Calculations on atomic Cl adsorbed on hydroxylated rutile SnO2(110), with 4.7 terminal OH and 4.7 bridging OH per nm² (coverage 0.78 per nm²) with r²SCAN+rVV10 (remark: not checked against measurements; depends on the slab's thickness) yield an adsorption energy (negative if bound) of -0.73 eV and an adsorption energy relative to ½ Cl$_{2}$ of 0.58 eV. Calculations on HN(CH3)2 adsorbed on Co/Si-terminated CoSi2(110) with r²SCAN+rVV10//rev-vdW-DF2 (remark: the same calculation in rev-vdW-DF2 missed its lab check) yield an adsorption energy E$_{ads}$ (negative = bound) of -1.38 eV and a formation energy relative to CH$_{4}$(g), NH$_{3}$(g) and H$_{2}$(g) of 0.74 eV. Calculations on MoF6 adsorbed on bare TiN(100) (coverage 0.86 per nm², intact) with vdW-DF2 (remark: the same calculation in r2SCAN+rVV10 missed its lab check) yield an adsorption energy (negative if bound) of -4.23 eV. Calculations on clean alpha-phase Al$_{2}$O$_{3}$(0001) substrate after ClF$_{3}$ adsorption (molecular adsorbate, areal density 0.73 nm⁻²) with ωB97M-V//r²SCAN+rVV10 (remark: not checked against measurements; at best metastable, as a reacted form is lower in r2SCAN+rVV10) yield an adsorption energy (negative if bound) of -1.21 eV. Calculations on NHNH(ads) on nitrogen-terminated ε-TaN(10-11) with RPBE//rev-vdW-DF2 (remark: the same calculation in rev-vdW-DF2 missed its lab check) yield an adsorption energy E$_{ads}$ (negative = bound) of -3.59 eV and an E$_{f}$ (vs. NH$_{3}$(g), H$_{2}$(g)) of -0.34 eV. Calculations on BCl$_{3}$ adsorbate on a bare β-Ga$_{2}$O$_{3}$(010) slab (molecular adsorbate, areal density 0.73 nm⁻²) with ωB97M-V//r²SCAN+rVV10 (remark: not checked against measurements; the surface is metastable, as it has a lower form; at best metastable, as a reacted form is lower in r2SCAN+rVV10) yield an adsorption energy (negative if bound) of -2.47 eV. Calculations on adsorbed O$_{3}$ on the iridium (111) surface already bearing 1.2 methylcyclopentadienyl groups per square nanometer (supercell area of 1.61 nm²) with optB88-vdW//rev-vdW-DF2 (remark: the same calculation in rev-vdW-DF2 missed its lab check on clean surfaces; an adsorbed state may be short-lived; it may split as it lands) yield an adsorption energy E$_{ads}$ (negative = bound) of -3.00 eV. Calculations on HCl adsorbed on dried amorphous SiO2, with strained, exposed Si and 1.4 free OH per nm² (coverage 0.69 per nm², intact) with CCSD(T)-corrected RPA+rSE//r²SCAN+rVV10 (remark: not checked against measurements; one small patch, and a learned potential made the glass; the surface is metastable, as it has a lower form) yield an adsorption energy (negative if bound) of -0.33 eV. With RPBE//rev-vdW-DF2, we obtain for AlH$_{2}$(N(CH$_{3}$)$_{2}$) adsorption on Al/Rh-terminated RhAl(110) (remark: the same calculation in rev-vdW-DF2 missed its lab check) an adsorption energy E$_{ads}$ (negative = bound) of -2.53 eV and a formation energy (reference phases: Al(s), CH$_{4}$(g), NH$_{3}$(g), H$_{2}$(g)) of 0.23 eV. With vdW-DF2, we obtain for SiHCl3 adsorbed on bare Mo(110) (coverage 0.89 per nm², intact) (remark: the same calculation in r2SCAN+rVV10 missed its lab check; at best metastable, as a reacted form is lower in r2SCAN+rVV10) an adsorption energy (negative if bound) of -0.37 eV. With rev-vdW-DF2, we obtain for cyclo[C(CH2CH3)(SiCl3)CHCHCHCH] adsorbed on Ni-terminated δ-Ni2Si(100) (axes b < a < c) (remark: this method missed its lab check) an adsorption energy E$_{ads}$ (negative = bound) of -2.03 eV and an E$_{form}$ using CH$_{4}$, SiH$_{4}$, HCl and H$_{2}$ gases as references of 2.62 eV. With r²SCAN+rVV10 in VASP, we obtain for atomic nitrogen on clean p(2×2)-reconstructed Si(100) with asymmetric dimers (adsorbate density 0.85 nm^-2) (remark: this method missed its lab check) an adsorption energy (negative if bound) of -5.26 eV and an adsorption energy relative to ½ N$_{2}$ of -0.48 eV. With RPBE, we obtain for O2 adsorbed on bare β-Mo2N(001) (coverage 0.69 per nm², intact) (remark: the same calculation in r2SCAN+rVV10 missed its lab check; the surface is metastable, as it has a lower form; at best metastable, as a reacted form is lower in r2SCAN+rVV10) an adsorption energy (negative if bound) of -2.21 eV. With RPBE//rev-vdW-DF2, we obtain for CH3OH adsorbed on Al-terminated θ-CuAl2(001) (remark: the same calculation in rev-vdW-DF2 missed its lab check) an adsorption energy E$_{ads}$ (negative = bound) of -0.33 eV and a formation energy relative to CH$_{4}$(g), H$_{2}$O(g) and H$_{2}$(g) of 0.95 eV. Calculations on MeSO3H adsorbed on 4H-SiC(0001), with one OH on each top Si atom (molecular adsorbate, areal density 1.02 nm⁻²) with RPBE-D3//r²SCAN+rVV10 (remark: not checked against measurements; an idealized termination) yield an adsorption energy (negative if bound) of -0.66 eV. Calculations on BuNH2 adsorbed on Ru(0001), with a full layer of H in fcc hollows (molecular adsorbate, areal density 0.99 nm⁻²) with vdW-DF2 (remark: not checked against measurements) yield an adsorption energy (negative if bound) of -0.50 eV. Calculations on AlCl3 adsorbed on bare rutile TiO2(110) (coverage 0.87 per nm², intact) with RPA+rSE@PBEsol//r²SCAN+rVV10 (remark: not checked against measurements; depends on the slab's thickness; counts from the monomer, though the vapour can be largely dimers) yield an adsorption energy (negative if bound) of -3.08 eV. With ωB97M-V//r²SCAN+rVV10, we obtain for CO adsorbed on amorphous Si2N2O with 1.7 NH2, 3.4 OH and 3.4 NH per nm² (coverage 0.85 per nm², intact) (remark: not checked against measurements; one small patch, and a learned potential made the glass; the surface is metastable, as it has a lower form; at best metastable, as a reacted form is lower in r2SCAN+rVV10) an adsorption energy (negative if bound) of -0.23 eV. With r²SCAN+rVV10, we obtain for O3 adsorbed on hydroxylated monoclinic HfO2(001), with 7.6 bridging OH per nm² (coverage 0.95 per nm², intact) (remark: not checked against measurements) an adsorption energy (negative if bound) of -0.72 eV. Calculations on SiH4 adsorbed on GaN(0001), with H on three in four of the top Ga atoms (molecular adsorbate, areal density 0.95 nm⁻²) with ωB97M-V//r²SCAN+rVV10 (remark: not checked against measurements; the slab has an unscreened polarization field) yield an adsorption energy (negative if bound) of -0.64 eV. With r²SCAN+rVV10//rev-vdW-DF2, we obtain for Ru(tmm)(CO)3 adsorbed on Ru/Si-terminated CsCl-type RuSi(110) (tmm: trimethylenemethane) (remark: the same calculation in rev-vdW-DF2 missed its lab check) an adsorption energy E$_{ads}$ (negative = bound) of -0.62 eV and a formation energy (reference phases: Ru(s), CH$_{4}$(g), H$_{2}$O(g), H$_{2}$(g)) of 10.92 eV. Calculations on Ti(OiPr)4 adsorbed on bare bixbyite In2O3(111) (molecular adsorbate, areal density 0.56 nm⁻²) with HSE06-D3//r²SCAN+rVV10 (remark: not checked against measurements) yield an adsorption energy (negative if bound) of -3.18 eV. With r²SCAN+rVV10, we obtain for SiHCl$_{3}$/freestanding 1L-MoS$_{2}$ with V_S in the top S plane at a concentration of 1 per 16 sites of that plane (molecular adsorbate, areal density 0.72 nm⁻²) (remark: not checked against measurements) an adsorption energy (negative if bound) of -0.42 eV. With r²SCAN+rVV10, we obtain for Hf(NMe2)4 adsorbed on Si0.5Ge0.5(100)-(2×1), with one H on each dimer atom (coverage 0.82 per nm², intact) (remark: not checked against measurements; one random arrangement of the alloy) an adsorption energy (negative if bound) of -0.69 eV.